First-principles data

We ran TASK on a Si dangling bond (backed by two Si and one Ge, a centre of the Pb family) near the interface of SiO₂ on strained Si₀.₅Ge₀.₅(001), lattice-matched in-plane to Si (located in Si₀.₅Ge₀.₅, interface 1 at a distance of 0.9 Å) (remark: one site in one model; shallow levels aren't counted) and found that its stable charge with the Fermi level at the VBM of Si0.5Ge0.5 is 0.00 e and its stable charge with the Fermi level at the CBM of Si0.5Ge0.5 is -1 e.